First-principles data

Compound, Space group, Method, Remark, Result
Hg3CdS4, Pmn21, r²SCAN+rVV10, "may be too low, without LO-TO splitting", phonon cutoff frequency 296 cm-1
CoMn2S8Ti2, "C2/m, monoclinic", r²SCAN, -, phonon cutoff frequency 368 cm-1; first moment of the normalized phonon density of states 217 cm-1; equivalent Debye temperature for the first phonon frequency moment 416 K; largest phonon band gap 0 cm-1; ZPE 40.3 meV/atom; specific heat at constant volume at 298 K 0.563 J g⁻¹ K⁻¹